First-principles data

We ran HSE12s on intermetallic ZrMn<sub>6</sub>GaSn<sub>5</sub> (P-6m2) (fixed ZrMn<sub>6</sub>GaPb<sub>5</sub> cell) and found that its calculated band gap is 0.0 eV.